First-principles data

tetragonal Ir3Si [I4/mcm], Ta substituting for Ir (Ta_Ir) (13-fold site), 1 in 24
functional: TASK
N(E) within ~0.4 eV of E_F: 0.472 states/eV per atom

cubic Rb2CdNiF6 [Fm-3m], In substituting for Ni (In_Ni), 1 in 4
functional: r2SCAN+rVV10
remark: not the ground state; doubtful: the moment doesn't fit the electron count, so bands are partly filled on this k-mesh
total magnetic moment per cell: 5.519 Bohr magnetons
maximum site-projected spin moment: 1.676 Bohr magnetons

trigonal Fr3HBr2 [P-3m1]
functional: r²SCAN
atomic volume: 46 Å³/atom

NiAs-type palladium monotelluride, Br substituting for Te (Br_Te), 1 in 24
functional: rev-vdW-DF2
remark: doubtful
N(E) within ~0.4 eV of E_F: 0.465 states/eV per atom